DFT results

Q: What does r2SCAN + harmonic transition-state theory give for an As DB (AsGaIn back-bonded) near Al2O3/In0.5Ga0.5As(001) with As termination (1.3 Å into the In0.5Ga0.5As from interface 1, the upper As-terminated (001) face of In0.5Ga0.5As against Al2O3, total charge 0, reaction: As• + H2 → As-H + H) (remark: one path at one site in one model; the released atom ends up bonded, not free; the reactants have a lower arrangement; only H's modes are counted; no tunnelling; not checked against measurements)?
A: The hydrogen-to-deuterium isotope effect on the forward reaction rate at 125 °C is 5.4 and the hydrogen-to-deuterium isotope effect on the forward reaction rate at 400 °C is 3.0.

Q: What does r2SCAN + harmonic transition-state theory give for a C3≡Si• dangling bond near the Al2O3/4H-SiC(0001) interface (0.8 Å into the 4H-SiC from interface 1, the Si face, (0001), of 4H-SiC against Al2O3, total charge 0, reaction: Si• + H2O → Si-OH + H) (remark: one path at one site in one model; an end point may not be fully relaxed; more than one step, with one saddle converged; only H's modes are counted, with one too many at the saddle; no tunnelling; not checked against measurements)?
A: The hydrogen-to-deuterium isotope effect on the forward reaction rate at 125 °C is 1.1 and the hydrogen-to-deuterium isotope effect on the forward reaction rate at 400 °C is 1.1.

Task: estimate the r2SCAN + harmonic transition-state theory result for a regular Si-O bond near the interface of SiO2 on GaN(1-100) (1.3 Å into the amorphous SiO2 from interface 1, total charge 0, reaction: Si-O + H2 → Si-H + H-O) (remark: one path at one site in one model; only H's modes are counted; no tunnelling; not checked against measurements).
Answer: hydrogen-to-deuterium isotope effect on the forward reaction rate at 125 °C 1.2, hydrogen-to-deuterium isotope effect on the forward reaction rate at 400 °C 1.6, factor by which the reverse reaction is faster with hydrogen than with deuterium at 125 °C 3.4 and factor by which the reverse reaction is faster with hydrogen than with deuterium at 400 °C 2.3

Task: estimate the r2SCAN + harmonic transition-state theory result for a C3≡Si• dangling bond near the SiO2/4H-SiC(11-20) interface (0.8 Å into the 4H-SiC from interface 1, total charge 0, reaction: Si• + H2 → Si-H + H) (remark: one path at one site in one model; only H's modes are counted; no tunnelling; the same calculation in HSE06 missed its lab check).
Answer: hydrogen-to-deuterium isotope effect on the forward reaction rate at 125 °C 4.5 and hydrogen-to-deuterium isotope effect on the forward reaction rate at 400 °C 2.9

Q: What does r2SCAN + harmonic transition-state theory give for an O vacancy near the interface of monoclinic HfO2(001) on amorphous SiO2 (2.2 Å into the amorphous SiO2 from interface 1, total charge 0, reaction: among the atoms of Si-Si + HF, a step that breaks Hf-F, O-Si, Si-F, Si-O and Si-H and forms Si-H and Si-F) (remark: one path at one site in one model; a more direct path may be much lower; only H's modes are counted, with one too many at the saddle; no tunnelling; not checked against measurements)?
A: The hydrogen-to-deuterium isotope effect on the forward reaction rate at 125 °C is 1.1, the hydrogen-to-deuterium isotope effect on the forward reaction rate at 400 °C is 1.1, the factor by which the reverse reaction is faster with hydrogen than with deuterium at 125 °C is 1.1 and the factor by which the reverse reaction is faster with hydrogen than with deuterium at 400 °C is 1.1.

Q: What does r2SCAN + harmonic transition-state theory give for a regular Ge-Ge bond near the interface of nitrided GeO2 on Ge(001) (1.1 Å into the Ge from interface 2, total charge +1, reaction: Ge-H-Ge → Ge-Ge + H on a nearby anion) (remark: one path at one site in one model; only H's modes are counted; no tunnelling; not checked against measurements)?
A: The hydrogen-to-deuterium isotope effect on the forward reaction rate at 125 °C is 1.6 and the hydrogen-to-deuterium isotope effect on the forward reaction rate at 400 °C is 1.5.

Q: What does r2SCAN + harmonic transition-state theory give for a Si dangling bond (backed by three O) near the interface of SiO2 on Si0.75Ge0.25(001) strained to Si (3.6 Å into the amorphous SiO2 from interface 2, total charge 0, reaction: Si-Cl + H2O → Si-OH + HCl) (remark: one path at one site in one model; the reactants have a lower arrangement; only H's modes are counted, with one too many at the saddle; no tunnelling; not checked against measurements)?
A: The hydrogen-to-deuterium isotope effect on the forward reaction rate at 125 °C is 1.1 and the hydrogen-to-deuterium isotope effect on the forward reaction rate at 400 °C is 1.0.

Task: estimate the r2SCAN + harmonic transition-state theory result for an O vacancy near the interface of amorphous Al2O3 on amorphous InGaZnO4 (0.7 Å into the amorphous InGaZnO4 from interface 2, total charge +2, reaction: H in the O vacancy + H on a nearby anion → the vacancy + H2) (remark: one path at one site in one model; may include a change elsewhere in the stack; only H's modes are counted, with one too many at the saddle; no tunnelling; not checked against measurements).
Answer: hydrogen-to-deuterium isotope effect on the forward reaction rate at 125 °C 2.2, hydrogen-to-deuterium isotope effect on the forward reaction rate at 400 °C 1.4, factor by which the reverse reaction is faster with hydrogen than with deuterium at 125 °C 1.6 and factor by which the reverse reaction is faster with hydrogen than with deuterium at 400 °C 1.4

Q: What does r2SCAN + harmonic transition-state theory give for a (Si2Ga)≡N• dangling bond near the Si3N4/polar GaN interfaces (1.3 Å into the amorphous Si3N4 from interface 1, the Ga face, (0001), of GaN against Si3N4, total charge 0, reaction: N-H + H′2 → N-H′ + HH′) (remark: one path at one site in one model; an end point may not be fully relaxed; more than one step, with one saddle converged; only H's modes are counted; no tunnelling; not checked against measurements)?
A: The hydrogen-to-deuterium isotope effect on the forward reaction rate at 125 °C is 4.3 and the hydrogen-to-deuterium isotope effect on the forward reaction rate at 400 °C is 2.8.

Q: What does r2SCAN + harmonic transition-state theory give for an O vacancy near the interface of SiO2 on Si(001) (model 2) (0.3 Å into the amorphous SiO2 from interface 1, total charge +1, reaction: among the atoms of Si-H-Si, a step that breaks Si-H and forms Si-Si and O-H) (remark: one path at one site in one model; a more direct path may be much lower; only H's modes are counted; no tunnelling; not checked against measurements)?
A: The hydrogen-to-deuterium isotope effect on the forward reaction rate at 125 °C is 3.1, the hydrogen-to-deuterium isotope effect on the forward reaction rate at 400 °C is 2.0, the factor by which the reverse reaction is faster with hydrogen than with deuterium at 125 °C is 4.7 and the factor by which the reverse reaction is faster with hydrogen than with deuterium at 400 °C is 2.4.

Q: What does r2SCAN + harmonic transition-state theory give for missing O atom near the interface of amorphous SiO2 with amorphous InGaZnO4, atomistic model 2 (2.3 Å into the amorphous InGaZnO4 from interface 1, total charge +1, reaction: H in the O vacancy → the vacancy + H on a nearby anion) (remark: one path at one site in one model; may include a change elsewhere in the stack; only H's modes are counted; no tunnelling; not checked against measurements)?
A: The hydrogen-to-deuterium isotope effect on the forward reaction rate at 125 °C is 1.9 and the hydrogen-to-deuterium isotope effect on the forward reaction rate at 400 °C is 1.6.

Q: What does r2SCAN+rVV10 + harmonic transition-state theory give for an O-Hf2 dangling bond near the amorphous-HfO2/monolayer-WSe2 heterointerface (1.5 Å into the amorphous HfO2 from interface 1, total charge 0, reaction: O-H + H′2 → O-H′ + HH′) (remark: one path at one site in one model; only H's modes are counted; no tunnelling; not checked against measurements)?
A: The hydrogen-to-deuterium isotope effect on the forward reaction rate at 125 °C is 4.3, the hydrogen-to-deuterium isotope effect on the forward reaction rate at 400 °C is 2.8, the factor by which the reverse reaction is faster with hydrogen than with deuterium at 125 °C is 4.0 and the factor by which the reverse reaction is faster with hydrogen than with deuterium at 400 °C is 2.8.